Calculated properties

r²SCAN gives N occupying the oxygen site in a-InGaZnO₄ (charge 0, with N bonded to Ga at 1.90 Å, Zn at 1.99 Å, In at 2.18 Å) (remark: a learned potential made the glass) a net atomic charge of that N from Bader analysis of -1.12 e.